{"compound": "(11-20)-oriented hexagonal KSn2AsBr2 surface", "space_group": "P-6m2, hexagonal", "system": "6.3-Å-thick slab", "method": "HSE06", "VBM depth below vacuum [eV]": 4.68}
{"compound": "rhombohedral In2Al2SbAs3", "space_group": "R3m, rhombohedral", "system": "Hg_Al defect (next to 1 As and 3 Sb), 1/8 substitution", "method": "PBE+D3", "remark": "doubtful", "cell spin magnetic moment [μ_B]": 0.000, "largest on-site spin moment [μ_B]": 0.000}